First-principles data

crystal & symmetry & system & method & remark & result \\
\hline
ZrRu2N3 (zirconium ruthenium nitride) & P4/mmm & - & PET-OMat-S (machine-learned potential) & - & mean atomic volume 11 Å3/atom \\
Ga2SeTe2 & Imm2 & at 8 GPa & r2SCAN & - & lowest zone-center optical phonon frequency (negative if imaginary) 55.09 cm^-1; average κL at room temperature 4.894 W m⁻¹ K⁻¹; mean κ_lat of the monoisotopic crystal at room temperature 4.995 W m⁻¹ K⁻¹ \\
TiZrGe (titanium zirconium germanide) & Ima2 & - & PBEsol+DMFT & doubtful: differences from other cells or methods may come from unequal k-meshes, smearings or other settings & quasiparticle mass renormalization 1.112 \\
SnCSi & Imm2 & -1.2% (001) biaxial strain & LDA & - & N(E) within ~0.2 eV of EF 0.163 states/eV per atom; total energy per atom referenced to zero strain 3.007 meV atom⁻¹; average of the two in-plane principal stresses (tension taken as positive) -2.352 GPa \\
NaScO2 (sodium scandium oxide) & P63/mmc & - & r2SCAN & - & ρ_calc 3.521 g cm⁻³; nearest-neighbor distance averaged over all atoms 2.210 Å; unit cell dimension a 3.155 Å; length of lattice vector c 10.93 Å; average of the 6 shortest interatomic distances from the Na site 2.439 Å \\
2H-TaTe2 & - & - & rVV10 & - & N(E) within ~0.2 eV of EF 0.921 states/eV per atom \\
LiScAlBiO6 & R3 & +1.5% uniaxial strain along [1-100] & r2SCAN+SOC & - & calculated Eg (direct) 1.816 eV \\
Fe9ZnCd2 & Cmmm & - & r2SCAN & doubtful: it includes the strain energy of another functional's geometry & ΔHf 0.3 eV atom⁻¹ \\
PbGeO4 & I41md & - & PBEsol & - & lowest zone-center optical phonon frequency (negative if imaginary) 61.97 cm^-1 \\
TiGe3C4 & P3m1 & on the lattice of TiSi3C4 & HISS & - & calculated energy gap 1.6 eV \\
La2YO3 (lanthanum yttrium oxide) & P-3m1 & -2.4% (0001) biaxial strain & HSE06 & - & calculated energy gap 0.0 eV \\
LiTaF6 (lithium tantalum fluoride) & Fm-3m & - & PBEsol & - & calculated Eg (direct) 6.217 eV \\
ZnZrF6 & R-3 & - & PBEsol & - & lowest zone-center optical phonon frequency (negative if imaginary) 31.29 cm^-1; ⟨ε∞⟩ 2.248; orientationally averaged refractive index in the long-wavelength limit 1.499; birefringence Δn (ne − no) 0.002 \\
BeTe & F-43m & +2.4% biaxial strain in the (110) plane & WC & - & total energy per atom referenced to zero strain 10.21 meV atom⁻¹; average of the two in-plane principal stresses (tension taken as positive) 3.047 GPa \\
V-Sn compound VSn & I4/mmm & - & PBEsol & - & mean atomic volume 19 Å3/atom \\
Ca2AuAs (calcium gold arsenide) & Fm-3m & - & HSE06 & - & calculated energy gap 0.4 eV \\